First-principles data

LDA predicts that Cu₂Pt₃Fe (P4/mmm) (remark: doubtful: it includes the strain energy of another functional's geometry) has a formation energy of -0.1 eV/atom.
GGA-PBEsol gives NbSc₂KO₆ (R3) a formation energy of -3.1 eV/atom.
MACE-MPA-0 (machine-learned potential) predicts that Zr₃NO (R3̄) has a formation energy of -1.8 eV/atom.
GGA-PBEsol predicts that RuWMoO8 (Cm) has a formation energy of -1.8 eV/atom.